First-principles data

compound  space group  case  method  result
La2Y3LuO9  Cm  -1% biaxial strain in the (100) plane  PBE  E$_{strain}$ 2.331 meV atom⁻¹; mean in-plane normal stress in the tension-positive convention -2.406 GPa
C40 MoSi$_2$  -  +2.4% axial strain in the [1$\bar{1}$00] direction  PBEsol  E$_{strain}$ 8.469 meV atom⁻¹; σ (uniaxial, tension positive) 8.377 GPa
Ga$_5$P$_2$As$_2$Sb  R3m, #160  (10$\bar{1}$0) biaxial strain, ε$_∥$ = -2.4%, ε$_⊥$ = 0  PET-MAD-S 1.6+D3(BJ) (machine-learned potential)  E$_{strain}$ 14.15 meV atom⁻¹; mean in-plane normal stress in the tension-positive convention -4.462 GPa
Zn3SSeTe  P3m1  -1.5% isotropic strain within the (0001) plane  PBEsol  E$_{strain}$ 4.405 meV atom⁻¹; mean in-plane normal stress in the tension-positive convention -1.932 GPa
cinnabar HgTe  -  (0001) biaxial strain, ε = +0.5%  r2SCAN  E$_{strain}$ 0.114 meV atom⁻¹; mean in-plane normal stress in the tension-positive convention 0.109 GPa
KBa$_4$Sb$_3$O  I4/mcm, #140  (010) biaxial strain, ε = -2.25%  SevenNet-l3i5 (machine-learned potential)  E$_{strain}$ 4.919 meV atom⁻¹; mean in-plane normal stress in the tension-positive convention -0.951 GPa
NbWAs2P2  Cm  +3% axial strain in the [001] direction  PET-OMat-S (machine-learned potential)  E$_{strain}$ 9.430 meV atom⁻¹; σ (uniaxial, tension positive) 6.234 GPa
AuCu$_5$I$_6$  P3m1, #156  (11$\bar{2}$0) biaxial strain, ε$_∥$ = +2%, ε$_⊥$ = 0  MACE-MPA-0 (machine-learned potential)  E$_{strain}$ 6.085 meV atom⁻¹; mean in-plane normal stress in the tension-positive convention 1.613 GPa